Within LAK on r2SCAN geometries, an O atom (bonded to 1 Ga and 2 Zn; 3.44 Å from the defect) at an O vacancy holding two H (charge 0; as two H on metals; the missing O was bonded to 1 Ga and 2 Zn; nearest metals Zn at 1.5 Å, Zn at 2.7 Å, Zn at 2.8 Å, Zn at 3.5 Å and Ga at 3.5 Å) in amorphous form of InGaZnO$_4$ (remark: such values missed their lab check; a learned potential made the glass; the structure isn't a minimum in HSE06; includes a lasting rearrangement of the glass) is found to have a ¹⁷O C_Q of 4.06 MHz.